Relaxed structures from a DFT study of the aqueous cleavage of the Si-O bond of Si-OH at a corner of the cube Si8O12, whose other corners bear H (a cluster model of SiO2) by H3PO4; 3 further explicit waters

They can include metastable forms and fragments. Learned potentials proposed many of the starting structures.

The reactants' complex (17 H, 20 O, 1 P and 8 Si atoms, singlet), relaxed in B3LYP-D4 in a continuum of water:
46
pbc="F F F"
O 1.841 -0.944 3.266
Si 1.812 0.45 4.113
O 2.65 1.588 3.3
Si 2.792 2.576 2.01
O 3.063 1.676 0.677
Si 2.591 0.423 -0.258
O 2.409 -0.895 0.679
Si 1.61 -1.709 1.842
O 0.016 -1.723 1.499
Si -1.362 -0.871 1.308
O -1.622 0.009 2.663
Si -1.166 1.282 3.572
O 0.267 0.947 4.276
O -0.996 2.594 2.617
Si -0.19 3.423 1.469
O 1.402 3.409 1.82
O -0.418 2.695 0.025
Si -0.379 1.284 -0.781
O -1.087 1.509 -2.221
O 1.162 0.795 -0.95
O -1.192 0.163 0.066
O -2.158 -3.23 -3.619
P -1.924 -1.978 -2.669
O -1.189 -2.602 -1.453
O -3.334 -1.562 -2.153
O -1.193 -0.873 -3.363
O 1.532 -1.181 -3.7
O 1.31 -2.979 -1.693
O -3.872 0.944 -2.019
H 2.408 0.241 5.43
H 3.901 3.503 2.214
H 3.591 0.171 -1.291
H 2.111 -3.078 1.931
H -2.493 -1.767 1.101
H -2.17 1.545 4.6
H -0.675 4.799 1.409
H -1.125 0.681 -2.779
H -2.573 -3.024 -4.475
H -0.171 -2.779 -1.55
H -3.539 -0.558 -2.079
H 1.978 -0.342 -3.51
H 0.569 -0.982 -3.639
H 1.508 -3.861 -2.046
H 1.542 -2.343 -2.421
H -4.239 1.19 -1.154
H -2.998 1.385 -2.064

The products' complex (17 H, 20 O, 1 P and 8 Si atoms, singlet), relaxed in B3LYP-D4 in a continuum of water:
46
pbc="F F F"
O -2.948 3.105 -1.922
Si -1.576 3.718 -2.554
O -0.507 3.98 -1.35
Si 0.368 3.429 -0.09
O -0.637 2.77 1.014
Si -1.757 1.641 1.374
O -3.059 1.853 0.417
Si -3.698 1.926 -1.082
O -3.45 0.498 -1.832
Si -2.436 -0.647 -2.391
O -1.405 0.023 -3.46
Si -0.303 1.159 -3.856
O -0.943 2.636 -3.598
O 1.01 0.976 -2.904
Si 1.634 0.865 -1.403
O 1.391 2.27 -0.613
O 0.858 -0.328 -0.604
Si -0.51 -0.903 0.032
O 1.913 0.591 2.92
O -1.128 0.165 1.074
O -1.574 -1.24 -1.134
O 0.832 -4.306 1.858
P 0.706 -2.771 2.033
O -0.21 -2.297 0.819
O 1.987 -2.007 2.025
O -0.146 -2.621 3.321
O 3.654 -2.643 -0.086
O -0.226 -0.289 4.321
O 2.337 -5.007 -0.065
H -1.862 4.97 -3.248
H 1.122 4.524 0.512
H -2.144 1.748 2.776
H -5.129 2.204 -1.001
H -3.189 -1.726 -3.021
H 0.076 1.017 -5.258
H 3.06 0.565 -1.471
H 2.022 -0.301 2.514
H 1.442 -4.629 1.082
H 3.089 -2.286 0.638
H 0.536 0.161 3.866
H 3.448 -2.101 -0.863
H 1.699 1.179 2.182
H -0.186 -1.674 3.752
H -0.009 -0.284 5.266
H 2.903 -4.194 -0.169
H 2.945 -5.723 0.177

An intermediate (17 H, 20 O, 1 P and 8 Si atoms, singlet), relaxed in B3LYP-D4 in a continuum of water:
46
pbc="F F F"
O 1.145 -3.495 2.462
Si 0.803 -2.428 3.646
O -0.583 -1.65 3.275
Si -1.523 -0.947 2.146
O -1.449 -1.805 0.77
Si -0.649 -2.289 -0.572
O 0.477 -3.384 -0.111
Si 1.68 -3.733 0.934
O 2.95 -2.753 0.662
Si 3.426 -1.218 0.311
O 3.428 -0.374 1.72
Si 2.664 0.016 3.1
O 2.005 -1.331 3.752
O 1.464 1.08 2.783
Si 0.366 1.49 1.641
O -0.985 0.576 1.865
O 0.996 1.198 0.19
Si 1.029 0.306 -1.202
O 1.741 0.886 -2.604
O 0.045 -1.022 -1.286
O 2.451 -0.567 -0.774
O -2.441 2.53 -2.74
P -1.833 1.14 -2.346
O -1.846 0.275 -3.628
O -2.807 0.414 -1.376
O -0.456 1.365 -1.771
O -2.625 4.175 -0.694
O 0.341 0.43 -4.9
O -3.353 1.854 0.666
H 0.655 -3.128 4.919
H -2.904 -0.877 2.62
H -1.584 -2.937 -1.49
H 2.078 -5.13 0.774
H 4.807 -1.278 -0.178
H 3.604 0.605 4.051
H -0.001 2.896 1.805
H 2.656 0.574 -2.686
H -2.642 1.646 1.298
H 0.619 -0.422 -5.272
H -3.055 0.956 -0.532
H -1.782 4.579 -0.432
H -0.978 0.31 -4.201
H 0.95 0.599 -4.136
H -3.251 4.912 -0.785
H -3.133 2.749 0.319
H -2.501 3.206 -1.994

An intermediate (17 H, 20 O, 1 P and 8 Si atoms, singlet), relaxed in B3LYP-D4 in a continuum of water:
46
pbc="F F F"
O -1.743 -3.512 -1.578
Si -0.296 -4.118 -2.021
O 0.427 -3.081 -3.052
Si 0.968 -1.563 -3.315
O -0.313 -0.547 -3.345
Si -1.397 0.164 -2.348
O -2.464 -0.965 -1.841
Si -2.692 -2.33 -0.978
O -2.271 -2.05 0.572
Si -1.134 -1.903 1.727
O -0.059 -3.126 1.588
Si 1.21 -3.592 0.667
O 0.64 -4.287 -0.695
O 2.086 -2.278 0.278
Si 2.384 -0.899 -0.543
O 1.963 -1.132 -2.103
O 1.558 0.345 0.098
Si -0.078 0.759 0.476
O -1.918 1.274 0.906
O -0.598 0.754 -1.07
O -0.312 -0.51 1.508
O 2.77 2.615 0.767
P 1.565 3.04 1.696
O 1.32 4.497 1.651
O 1.865 2.563 3.155
O 0.335 2.207 1.193
O -2.637 3.424 -0.305
O 1.877 -0.02 3.449
O -0.639 5.246 -0.156
H -0.474 -5.415 -2.668
H 1.668 -1.508 -4.595
H -2.101 1.221 -3.069
H -4.094 -2.729 -1.049
H -1.75 -1.94 3.05
H 2.028 -4.552 1.404
H 3.814 -0.594 -0.473
H -2.1 1.408 1.851
H -2.226 2.124 0.427
H 2.601 1.711 0.392
H 1.917 1.554 3.292
H -2.783 3.263 -1.251
H -1.902 4.093 -0.259
H 2.702 -0.414 3.123
H 1.188 -0.343 2.838
H -0.961 6.124 0.097
H 0.056 5.022 0.507

A reactant or product on its own (9 H, 16 O, 1 P and 8 Si atoms, singlet), relaxed in B3LYP-D4 in a continuum of water:
34
pbc="F F F"
O -0.4 -1.88 5.453
P 0.423 -1.414 4.331
O 1.102 -2.524 3.433
O 1.563 -0.456 4.856
O -0.387 -0.615 3.251
Si -0.326 -0.256 1.655
O -1.356 0.958 1.408
Si -2.032 1.97 0.314
O -0.848 2.855 -0.369
Si 0.532 2.939 -1.236
O 0.283 2.26 -2.697
Si -0.144 0.961 -3.585
O -1.657 0.511 -3.174
Si -2.701 -0.016 -2.039
O -2.769 1.078 -0.83
O -2.158 -1.433 -1.438
Si -0.999 -2.26 -0.647
O 0.392 -2.183 -1.492
Si 1.563 -1.285 -2.188
O 0.883 -0.264 -3.261
O 2.316 -0.416 -1.031
Si 2.243 0.697 0.156
O 1.696 2.104 -0.454
O 1.184 0.179 1.29
O -0.763 -1.556 0.808
H 1.662 -3.168 3.902
H 2.196 -0.127 4.191
H -2.996 2.839 0.982
H 0.938 4.332 -1.392
H -0.092 1.291 -5.007
H -4.026 -0.198 -2.623
H -1.403 -3.65 -0.464
H 2.523 -2.154 -2.862
H 3.558 0.882 0.76
